Simulation summary

r²SCAN+rVV10 predicts that a surface Hf atom (bonded to 6 O, and to O of the adsorbate; 3.2 Å below the adsorbate-free surface's top heavy atom; one of 3 alike) beside intact adsorbed Hf(OMe)4 on HfO2 (amorphous, 6.7 surface OH per nm²) (surface coverage 0.84 nm⁻²) (remark: one small patch, and a learned potential made the glass) has a shortest bond length Hf-O of 2.05 Å, a longest bond length Hf-O of 2.43 Å and a bond length Hf-O (to the adsorbate) of 2.19 Å.